{"formula": "Fe6InSi", "sg": "R-3m", "case": "no spin", "xc": "PBEsol+SOC", "average DOS within approximately ±0.2 eV of the Fermi level [states/eV per atom]": 2.038, "E − EFM (reference started ferromagnetic) [meV per Fe atom]": 245.2}
{"formula": "V5Mn4Cu", "sg": "P4/mmm", "case": "at 6 GPa", "xc": "r2SCAN", "average DOS within approximately ±0.2 eV of the Fermi level [states/eV per atom]": 0.504}
{"formula": "P5Sb", "sg": "Cm, #8", "case": "-4.5% biaxial strain in the (001) plane, other dimensions held", "xc": "HSE06+D3(BJ)", "average DOS within approximately ±0.2 eV of the Fermi level [states/eV per atom]": 0.112}
{"formula": "Br3Cd3Sb", "sg": "Pm-3m, #221", "case": "-3.6% biaxial strain in the (111) plane", "xc": "HSE12s", "average DOS within approximately ±0.2 eV of the Fermi level [states/eV per atom]": 0.077}